DFT results

- Cs2AgI5 [Pmm2, No. 25]: r2SCAN+rVV10 V/N 44.1 Å³/atom